First-principles data

a (0001)-oriented hexagonal Mg3Sn surface (space group P63/mmc) (12.9 Å film) was studied in PBEsol (remark: doubtful), where its electronic density of states near the Fermi level (within about 0.2 eV) equals 0.408 states/eV per atom.